PBEsol predicts that cubic perovskite PbSnO₃ (space group Pm-3m) has a formation energy of -1.46 eV/atom.

PW91 predicts that AlBNP (space group Pmm2) (remark: doubtful: it includes the strain energy of another functional's geometry) has a formation energy of -0.46 eV/atom.

PBE+D3(BJ) gives PtTe (space group R-3m) a formation energy of -0.32 eV/atom.

MACE-MPA-0 (machine-learned potential) gives WMo3N4 (space group Fmm2) a formation energy of -0.34 eV/atom.